DFT results

compound, system, theory, remark, log10 of the Mo(110)/SiOCH uptake rate ratio at 150 °C, log10 of the Mo(110)/SiOCH uptake rate ratio at 250 °C, log10 of the Mo(110)/SiOCH uptake rate ratio at 350 °C
"bare Mo(110) versus methylated amorphous SiO2 (a model of SiOCH), with 2.8 Si-CH3 and 1.4 OH per nm²", "initial uptake of dicarbonyl(methylcyclopentadienyl)(nitrosyl)molybdenum with no inhibitor, precursor at 10 Pa", transition-state theory on r²SCAN+rVV10 (no better than guessing on published processes), "this method missed its lab check on sticking probabilities; first steps on ideal surfaces, not a film's selectivity; one patch of a glass that a learned potential made; the slab may have a lower form; this approach missed its lab check on selectivity; uptake on Mo(110) may be too high", 13.5, 11.2, 10.0